Simulation summary

Formula & Symmetry & System & Functional & Remark & Result & experimental value \\
\hline
TaNbCN & Pmm2 & +1% uniaxial strain along [010] & PET-OMat-S (machine-learned potential) & - & strain energy 2.355 meV atom⁻¹; uniaxial stress (+ tensile, − compressive) 6.598 GPa & - \\
ordered PtGe0.375Si0.625 & Pm, #6 & +1.5% shear, axes [010] and [100] & LDA & - & average nearest-neighbor distance ⟨dNN⟩ 2.417 Å; minimum first-shell distance around Ge 2.478 Å; largest Ge–ligand distance in the first coordination shell 2.931 Å & - \\
PbCoH3 & Cmcm, #63 & external pressure of 4 GPa & r²SCAN+rVV10 & - & mean atomic volume 10.2 Å³/atom & - \\
Na6ZnSb2 & C2/m & - & LDA & - & average DOS within approximately ±0.2 eV of the Fermi level 0.245 states/eV per atom & - \\
HfZrN2 & P-6m2 & - & r2SCAN & - & average DOS within approximately ±0.2 eV of the Fermi level 0.236 states/eV per atom & - \\
NiHf6Sb2 & P-62m, #189 & +1% biaxial strain parallel to (0001), zero out-of-plane strain & PBE & - & average DOS within approximately ±0.2 eV of the Fermi level 0.552 states/eV per atom & - \\
Au3Na4 & Cmmm, #65 & - & MACE-MPA-0 (machine-learned potential) & - & G_Hill 9.33 GPa; VRH-averaged elastic modulus E 24.63 GPa & - \\
Li2SbPO6 & R-3 & - & PBEsol & - & E_form -1.83 eV per atom & - \\
InAlPAs & Pmn21 & - & PBEsol & - & E_form -0.33 eV per atom & - \\
AgW2 & Cmmm, #65 & - & PBE & - & mean atomic volume 16.4 Å³/atom & - \\
SnWS5 & C2 & +3% shear strain between [010] and [100] & PBEsol & doubtful: the cells may differ in a second way, such as a distortion that only some of them made, so their differences needn't come from the stated change & hole effective mass mh* harmonically averaged over directions 0.831 m_e; strain energy -0.861 meV atom⁻¹; shear stress τ -0.048 GPa & - \\
PdPt3Ge4 & Pm, #6 & - & LAK & - & calculated Eg 0.00 eV & - \\
elpasolite (dipotassium sodium hexafluoroaluminate) & - & - & HSE06@PBE & - & calculated min. direct gap 9.414 eV & - \\
zinc blende aluminum arsenide & - & - & HSE06@PBE & - & calculated min. direct gap 2.538 eV & smallest direct gap = 3.1 eV (zincblende, low temperature) \\
W4BS & I-4m2 & - & PBE & - & average DOS within approximately ±0.2 eV of the Fermi level 0.629 states/eV per atom & - \\
Na6Cl5Br & Cmmm, #65 & -0.5% (010) biaxial strain & SevenNet-l3i5 (machine-learned potential) & - & mean atomic volume 23.6 Å³/atom & - \\